According to PET-MAD-S 1.6 (machine-learned potential), the Ga(Ge) defect in tetragonal HfTa2Ge2 (space group P4/mbm) (1-in-12 replacement) has a substitution energy of 0.0 eV.
At the DFT-PBEsol level, monoclinic Cu2CdGeS3Se (space group Cm) shows an elastic Debye temperature of 290.2 K.
At the DFT-r2SCAN level, the Si(i)⁰ defect in tetragonal Ca2Pd4Ge3Si (space group P-4m2) (supercell of 30 atoms) shows a density of states within about 0.4 eV of the Fermi level of 0.421 states/eV per atom.
According to DFT (LDA), a freestanding sheet of monoclinic CaPb2Br6 (space group C2/m) (number of layers: 2) has an electron effective mass of 0.46 m_e.
According to r2SCAN+rVV10, the V(In)⁰ defect (site 2 of 3) in triclinic In3Ga4AsSb6 (space group P1) (28-atom simulation cell, with respect to the elemental phases) (remark: doubtful: it includes the strain energy of another functional's geometry) has a formation energy of 2.8 eV.
According to PET-OMat-S (machine-learned potential), Hf3Fe2In (space group P4/mmm) (remark: without LO-TO splitting) has a highest zone-center phonon of 232 cm-1.
According to DFT-r2SCAN, the (100) face of Ruddlesden-Popper Ba2ZrO4 (6.3 Å thick) has an ionization potential of 3.7 eV.
At the DFT-r2SCAN level, the V(Ba)⁰ defect in rhombohedral Ba2PI (space group R-3m) (28-atom simulation cell, with respect to the elemental phases) shows a formation energy of 4.9 eV.